DFT results

S2 Sn1 (Fd-3m) by DFT (r2SCAN) -> electronic part of the relative permittivity at the r²SCAN level 6.32; vs measured: S2 Sn1 (P-3m1): electronic permittivity = 5.7 (along c, infrared reflectivity)
Ag1 Ba1 Se3 Y1 (Cmcm) by DFT (r2SCAN) -> electronic part of the relative permittivity at the r²SCAN level 6.58
SrAg2GeS4 (I-42m) by DFT (r2SCAN) -> electronic part of the relative permittivity at the r²SCAN level 6.11
Mg1 O5 Zn4 (Cmc2<sub>1</sub>) by DFT (r2SCAN) -> electronic part of the relative permittivity at the r²SCAN level 3.90
Ag1 Cd1 Cu1 S4 Si1 (Pc) by DFT (r2SCAN) -> electronic part of the relative permittivity at the r²SCAN level 6.31
HgZn2Se3 (Cc) by DFT (r2SCAN) -> electronic part of the relative permittivity at the r²SCAN level 7.80
ZnAlSbTe (R3m) by DFT (r2SCAN) -> electronic part of the relative permittivity at the r²SCAN level 9.06
As1 Er1 O4 (I4<sub>1</sub>/amd) by DFT (r2SCAN) -> electronic part of the relative permittivity at the r²SCAN level 3.36